{"compound": "Mg2HgCdSe4", "space_group": "P3m1", "method": "r2SCAN meta-GGA", "θD from elastic constants [K]": 194.2}
{"compound": "PbIn2Se2Te2", "space_group": "I-4m2", "method": "vdW-DF-cx", "V/N [Å³ per atom]": 30.9}